PdNiNa$_4$C$_{12}$ in P4/mmm / HSE / density 2.41 g/cm³ / energy above competing phases 805 meV/atom
V2H in C222 / GGA-PBEsol / density 6.00 g/cm³ / states at Fermi level 0.68 per eV per atom
magnesium silicon arsenide in C222 / r²SCAN / density 3.60 g/cm³ / energy above competing phases 27 meV/atom / cohesive energy 3.42 eV/atom
CrHf$_2$Ge$_2$TaN$_8$ in P222$_1$ / r²SCAN / density 8.84 g/cm³ / energy above competing phases 74 meV/atom / cohesive energy 5.99 eV/atom
Ti$_2$B$_2$N in R$\bar{3}$m / r²SCAN / density 4.88 g/cm³ / energy above competing phases 72 meV/atom / cohesive energy 6.68 eV/atom / states at Fermi level 0.34 per eV per atom
delafossite CuLaO$_2$ in R$\bar{3}$m / r2SCAN+U / density 5.36 g/cm³
Ga$_8$Ni$_9$Mg$_2$ in I4/m / r²SCAN / density 7.81 g/cm³ / energy above competing phases 44 meV/atom / cohesive energy 3.92 eV/atom / states at Fermi level 0.46 per eV per atom
TaCuO$_3$ in R$\bar{3}$c / r2SCAN+rVV10 / density 8.90 g/cm³ / cohesive energy 6.48 eV/atom
ScZn$_4$KO$_6$ in R$\bar{3}$m / r²SCAN / density 4.92 g/cm³ / energy above competing phases 6 meV/atom / cohesive energy 4.41 eV/atom
CdMgAs$_4$ in F222 / r2SCAN+rVV10 / density 4.95 g/cm³ / energy above competing phases 27 meV/atom / cohesive energy 2.83 eV/atom
SnPbCaTe$_3$ in Imm2 / r2SCAN+rVV10 / density 6.30 g/cm³ / energy above competing phases 23 meV/atom / cohesive energy 3.59 eV/atom
PtPdOs$_2$Zr$_2$Hf$_2$Sb$_4$ in C2 / r²SCAN / density 11.14 g/cm³ / energy above competing phases 3 meV/atom / cohesive energy 5.86 eV/atom
CdCaBaSb$_2$ in Cmc2$_1$ / r2SCAN+rVV10 / density 5.40 g/cm³ / cohesive energy 3.34 eV/atom
LiCaMgAlS4 in Pc / GGA-PBEsol / density 2.46 g/cm³ / energy above competing phases 82 meV/atom
V$_2$Ti$_3$O$_6$ in C2/m / r²SCAN / density 5.07 g/cm³ / energy above competing phases 73 meV/atom / cohesive energy 6.41 eV/atom / states at Fermi level 0.04 per eV per atom
ScO in Pmmn / r²SCAN / density 3.52 g/cm³ / energy above competing phases 76 meV/atom / cohesive energy 6.57 eV/atom / states at Fermi level 0.21 per eV per atom
Al$_3$GaN$_4$ in Pmn2$_1$ / r²SCAN / density 4.03 g/cm³ / energy above competing phases 2 meV/atom / cohesive energy 5.48 eV/atom
Ca$_3$S$_2$F$_4$ in Pmc2$_1$ / r²SCAN / density 2.92 g/cm³ / cohesive energy 5.02 eV/atom
GaHf$_3$Sc$_2$Sb$_3$ in P6$_3$/mcm / r2SCAN+rVV10 / density 9.56 g/cm³ / energy above competing phases 103 meV/atom / cohesive energy 5.19 eV/atom / states at Fermi level 0.35 per eV per atom
NaPb4LaSe6 in I41/amd / r²SCAN / density 6.93 g/cm³ / energy above competing phases 7 meV/atom / cohesive energy 3.74 eV/atom
NiMoTaB$_2$ in Imm2 / r²SCAN / density 11.20 g/cm³ / energy above competing phases -21 meV/atom / cohesive energy 6.78 eV/atom / states at Fermi level 0.39 per eV per atom
discandium carbide in R$\bar{3}$m / r²SCAN / density 3.18 g/cm³ / energy above competing phases -80 meV/atom / cohesive energy 5.80 eV/atom / states at Fermi level 0.54 per eV per atom
LiSc3O in Pm-3m / r²SCAN / density 2.98 g/cm³ / energy above competing phases 148 meV/atom / cohesive energy 4.45 eV/atom / states at Fermi level 0.95 per eV per atom
LaB3O6 in P21/c / r²SCAN / density 4.88 g/cm³ / energy above competing phases 2 meV/atom / cohesive energy 6.94 eV/atom; vs expt.: LaB3O6 (monoclinic, C2/c): density = 4.18 g/cm³ (single crystal)